We ran HSE06 hybrid DFT on TlZn2Ga3S8 (space group P-4) and found that its theoretical Eg^dir is 2.64 eV.
We ran HSE06 hybrid DFT on HgAs2O3 (space group P6/mmm) and found that its theoretical Eg^dir is 1.61 eV.
We ran HSE06 hybrid DFT on Sr3Sb2O3 (space group P63) and found that its theoretical Eg^dir is 2.34 eV.
When SrLaBiTe (space group P4/mmm) is calculated with r2SCAN+rVV10, the theoretical Eg^dir is 0.17 eV.
When Sc4O4SeS (space group P2/m) is calculated with HSE06 hybrid DFT, the theoretical Eg^dir is 3.35 eV.
We ran HSE06 hybrid DFT on Cs3ScV2O8 (space group P-3m1) and found that its theoretical Eg^dir is 4.80 eV.
We ran HSE06 hybrid DFT on Li2PdH6 (space group Fm-3m) and found that its theoretical Eg^dir is 4.82 eV.
When MnClF (space group P3m1) is calculated with r2SCAN+rVV10, the theoretical Eg^dir is 3.15 eV.
We ran HSE06 hybrid DFT on Ba5P3Cl (space group P63/mcm) and found that its theoretical Eg^dir is 1.08 eV.
We ran r2SCAN meta-GGA on SrZrO3 (space group Pnma) and found that its theoretical Eg^dir is 4.30 eV.
When Y(SH)S (space group P21/m) is calculated with HSE06 hybrid DFT, the theoretical Eg^dir is 3.12 eV.
When TlGeIO6 (space group P312) is calculated with HSE06 hybrid DFT, the theoretical Eg^dir is 3.23 eV.
When rubidium indium molybdate (space group P-3m1) is calculated with r2SCAN meta-GGA, the theoretical Eg^dir is 4.63 eV.
We ran HSE06 hybrid DFT on Rb3YAs2 (space group Ibam) and found that its theoretical Eg^dir is 1.29 eV.
When CaHgO2 (space group P63/mmc) is calculated with HSE06 hybrid DFT, the theoretical Eg^dir is 3.98 eV.
We ran HSE06 hybrid DFT on Na3LaH2O2 (space group R-3m) and found that its theoretical Eg^dir is 5.12 eV.